Calculated properties

## C_i at the Σ3 (111)[1-10] symmetric tilt GB of fluorite-structured NiSi2, solute concentration at the boundary of 1 atom/0.88 nm²
r2SCAN meta-GGA results
remark: not checked against measurements
ΔW_sep per solute atom (Rice-Wang), solute at the most stable site of either fracture surface, negative for embrittlement: 0.01 eV
solute-induced change in work of separation, with the solute at its most stable site on either fracture surface: 0.00 J m⁻²

## alpha-Al2O3 (R-3c), interstitial Pt, charge -1, spin 1/2, about C1 symmetry, nucleus: Al with 5 O at 1.79 to 2.07 Å, 2.31 Å from the atom with the most spin
r²SCAN on HSE06 geometries results
remark: this charge is never the stable one
aluminum-27 nuclear quadrupole coupling eQV_zz/h: -11.4 MHz
N↑ − N↓ in the atom's Voronoi cell: 0.047 electrons

## an extra Au atom in amorphous Ti38B25N37, relaxed from the largest voids, mean over sites
r2SCAN meta-GGA results
remark: this method missed its lab check; a learned potential made the glass; single hops understate the barrier to diffusion
smallest single-jump activation barrier: 1.24 eV
saddle-point energy of the lowest-barrier hop relative to bulk Au: 3.22 eV

## cassiterite (stannic oxide), In incorporated on the Sn sublattice (InSn), charge +1, spin 1, about C2v symmetry, nucleus: Sn with 6 O at 2.04 to 2.07 Å, 4.76 Å from the atom with the most spin, mean of 2 alike
PBEsol on HSE06 geometries results
remark: not a gapped ground state in this method
N↑ − N↓ in the atom's Voronoi cell: -0.001 electrons

## F diffusion along the Σ11 (332)[1-10] symmetric tilt grain boundary in bcc W
RPBE results
remark: the same calculation in r2SCAN missed its lab check
ΔE_seg (reference: most stable solute site in bulk W, negative = segregation favored): -2.71 eV

## amorphous indium-gallium oxide (3:1 In:Ga), O atom (bonded to 3 In and 1 Ga; 3.00 Å from the defect) at interstitial H (charge -1; as a hydroxyl; nearest metals In at 2.3 Å, In at 2.4 Å, In at 2.7 Å, In at 2.9 Å and In at 2.9 Å)
r2SCAN meta-GGA results
remark: such values missed their lab check; a learned potential made the glass; metals trap two of the electrons, and in HSE06 such forms are almost never as stable as charge +1
C_Q(¹⁷O): -1.94 MHz
EFG asymmetry parameter η: 0.60

## one scandium atom incorporated substitutionally on the silicon sublattice of TiSi2 (C54 phase) 4.6 Å below the Si/Ti-terminated (131) surface, unit cell with a < b < c
r²SCAN+rVV10 on rescaled rev-vdW-DF2 geometries results
remark: the same calculation in rev-vdW-DF2 missed its lab check on pure metals
Sc_Si defect formation energy with chemical potentials from solid Sc and solid Si: 1.06 eV

## Si0.5Ge0.5(100), with OH on each dimer's Si and H on its Ge, on alternate sides of the row, etch step (*Ge)(*GeH)(*Si)Si(OH) + HF(g) + H2O(g) → (*Ge)(*Si)SiF(OH) + *GeH2 + H2O(g) (HF breaking the Si-Ge dimer bond, with H2O as the proton's relay), at the Si that starts bonded to O at 1.66, Si at 2.36, Ge at 2.40 and Ge at 2.46 Å, whose 2.46 Å bond breaks, 1.22 nm² cell
HSE06-D3(BJ)//r²SCAN+rVV10 results
remark: its k-points omit Γ, so the gap may be too wide; one random arrangement of the alloy
calculated pre-reaction bandgap of the thin slab with surface states: 1.89 eV
highest occupied level of the slab relative to the vacuum level before reaction: -4.99 eV
LUMO level of the slab before the etch step (E_vac = 0): -3.10 eV
calculated E_LUMO − E_HOMO of the reacted thin slab (surface states counted, any gas product removed): 1.96 eV
slab HOMO energy vs. vacuum after reaction, with any gas-phase product removed: -5.09 eV
vacuum-aligned lowest unoccupied level of the product slab, free of gaseous products: -3.12 eV

## In-Ga-Zn oxide (amorphous, 5:1:6 metal atomic ratio), O atom (bonded to 1 In, 1 Ga and 2 Zn; 3.52 Å from the defect) at interstitial H (charge -1; as a hydroxyl; nearest metals In at 2.7 Å, Zn at 2.7 Å, Ga at 2.8 Å, Zn at 2.8 Å and Zn at 3.3 Å)
r2SCAN meta-GGA results
remark: such values missed their lab check; a learned potential made the glass; it may ionize in a larger cell; metals trap two of the electrons, and in HSE06 such forms are almost never as stable as charge +1
C_Q(¹⁷O): -2.04 MHz
EFG asymmetry parameter η: 0.80

## gaseous Mo(N(CH3)2)I3
PBE0-D3(BJ)//ωB97X-D3(BJ) results
remark: the singlet is spin-contaminated, so the true gap may be twice this
singlet–triplet energy difference (singlet minus triplet): 30.0 kJ mol⁻¹

## gas-phase oxidative addition RhCp + PH3 → RhH(PH2)Cp
ωB97M-V//ωB97X-D3(BJ) results
remark: this method missed its lab check on activation energies; one step's saddle wasn't found in DFT
enthalpy change from the isolated reactants to the transition state of step 2 of 2 on the S = 1 surface at 298 K: -97.9 kJ mol⁻¹

## wurtzite cadmium(II) selenide (P63mc), interstitial Ag (Ag_{i}), under the most favourable growth conditions for the dopant, Δμ_Ag = 0 eV relative to the elemental phase
r²SCAN+rVV10 with HSE06 band edges + a hydrogenic model with r²SCAN's band mass results
remark: a lower state may be missing; not checked against measurements
defect formation energy ΔH_D,q (q = 0, E_F = E_V): 1.33 eV

## cobalt monosilicide (CoSi) (P213), diffusion of interstitial N, p(N2) = 1 bar, dilute-solution approximation, compound formation neglected
r²SCAN + harmonic transition-state theory results
remark: not checked against measurements
log10 permeability in atoms/(m·s) at 100 °C: -36.1
log10 permeability in atoms/(m·s) at 400 °C: -12.2
log10 permeability in atoms/(m·s) at 800 °C: -1.0

## pristine (111) facet of Cu, ordered monolayer of the alcohol C10H5F17O (R-OH → RO* + ½ H2, R = 1H,1H,2H,2H-perfluorodecyl), 3.64 molecules/nm², 2 per cell
rev-vdW-DF2 results
remark: this kind of calculation missed its lab check; such tilts were far too large
mean tilt angle θ of the tails relative to the surface normal: 28.5 deg

## bare CoSi2(111), ending in a Si-Co-Si trilayer, ordered monolayer of the amine C4H11N (R-NH2 → RNH2*, R = butyl), 3.28 molecules/nm², 2 per cell
rev-vdW-DF2 results
remark: this kind of calculation missed its lab check; not every molecule is bonded to the surface
height of the monolayer's topmost atom above that of the uncoated surface, excluding hydrogen atoms: 4.9 Å

## CH3C(CH)CH* → CH3C(C)CH* + H*, Al/Cu-terminated θ-CuAl2(101)
RPBE//rev-vdW-DF2 results
remark: the surface itself rearranges
activation barrier relative to the adsorbed reactant: 1.49 eV

## dried amorphous SiO2 substrate with exposed, strained silicon sites and 1.4 × 10¹⁴ free OH groups per cm², C atom (bonded to 3 H and Hf, and to Si of the surface) of intact adsorbed HfCp2Me2, adsorbed at a surface density of 0.69 × 10¹⁴ per cm²
PBEsol ΔSCF on r²SCAN+rVV10 geometries results
remark: its lab check passed, but had no case like this; one small patch, and a learned potential made the glass; the surface is metastable, as it has a lower form; partly dissociated, with a bond stretched by over 18%; at best metastable, as a reacted form is lower
C 1s BE (vs. E_vac of the adsorbate-free surface, one-point calibration to experiment): 291.05 eV

## added La atom in a-MoN, relaxed from the largest voids, site-averaged
r2SCAN meta-GGA results
remark: a learned potential made the glass
q_Bader(La) at the energy minimum: 1.80 e
volume enclosed by the zero-flux surfaces around La at its equilibrium site: 18.1 Å^3
magnetic moment on La at its relaxed site: 0 Bohr magnetons
nearest-neighbour distance from La at its equilibrium position: 2.35 Å

## O_i near the SiO2/Al0.25Ga0.75N interfaces (polar faces of Al0.25Ga0.75N), 0.4 Å into the amorphous SiO2 from interface 2, the N face, (000-1), of Al0.25Ga0.75N against SiO2, bonded to 1 N + 1 Si at charge +1, bonded to 1 Al + 1 Ga + 1 Si at charge -2
TASK results
remark: one site in one model; shallow levels aren't counted; includes a wider rearrangement of the stack
stable charge state q at E_F = E_V (Al0.25Ga0.75N): 1 e
thermodynamically stable charge state at E_F = E_CBM in Al0.25Ga0.75N: -2 e

## Pd/InP(110) (single adatom, bare surface)
r²SCAN+rVV10 results
d_TS(ad–P), shortest, lowest-barrier hop: 2.45 Å
height h at the TS of the most favorable hop, above the top atom of the clean surface: -0.30 Å
Bader charge at the saddle point for the most favorable hop: -0.20 e
absolute Hirshfeld spin moment of the adatom at the saddle point of the easiest hop: 0.00 Bohr magnetons

## zinc-blende gallium(III) arsenide, B-O pair (BGa–OAs), charge 0, spin 1/2, about C3v symmetry, nucleus: O with 3 Ga at 1.99 Å, part of the defect, 3.58 Å from the atom with the most spin
r²SCAN on HSE06 geometries results
remark: this charge is never the stable one; in a test radical the isotropic part was over 25% off the all-electron value
¹⁷O A_iso: -42.2 MHz
¹⁷O anisotropic HFCC A_aniso (A∥ = A_iso + 2A_aniso): -1.44 MHz

## polar Pca2₁ Hf0.5Zr0.5O2 containing Sr on 3.12% of cation sites together with compensating O-site vacancies on 1.56% of O sites, ε = +1% (biaxial), (111) film, Zr16Hf15SrO63 SQS supercell, uniform P reversal, oxygen moving across the cation planes via a Pbcm structure
r²SCAN+rVV10 results
remark: this method missed its lab check; real films switch at far lower fields
intrinsic coercive field from the maximum slope of the switching path, forward: 18.0 MV/cm
intrinsic coercive field for backward switching, from the steepest slope of the energy path: 16.3 MV/cm

## Cu solute at the CSL-matched Rh(111)‖Ti(0001) interface, areal solute density 1/1.00 nm⁻², commensurate 16:13 surface cells, θ = 13.9°, ε(Ti) = 1.6%, 1.6%
r2SCAN meta-GGA results
remark: this method missed its lab check; an idealized interface, with no sites tried inside the Ti; a lower structure may exist; the conductor would break within itself first
Rice-Wang change in work of separation per solute atom, solute on the Rh fracture surface (negative if embrittling): -0.16 eV
work of separation with solute minus that without, per area (solute on the Rh side of the fracture): -0.03 J m⁻²

## polar orthorhombic (Pca21) HfO2 with Mg on 3.12% of the cation sites and Mo on 3.12% of the cation sites, stress-free, one quasi-random Hf30MgMoO64 cell
DFT (PBEsol) results
remark: not checked against measurements
lattice constant a: 5.224 Å
cell parameter b: 5.010 Å
lattice constant c: 5.038 Å